DFT results

α-cristobalite SiO₂(101) with a single-silanol density of 4.9 nm⁻², reaction O-SiH3* + HCOOH → O-SiH2(O2CH)* + H2 (co-reactant's ligand exchange; following O-H* + SiH3(NiPr2) → O-SiH3* + HNiPr2; the grafted Si is bonded to one O of the surface), 1.63 nm² cell
functional: r2SCAN+rVV10
ΔZPE‡ relative to the adsorbed pre-reaction complex: -0.06 eV
zero-point correction to E_TS − E(separated reactants): -0.02 eV
zero-point correction to the adsorption energy of the unreacted molecule: 0.04 eV
ΔZPE (separated reactants → separated products): -0.18 eV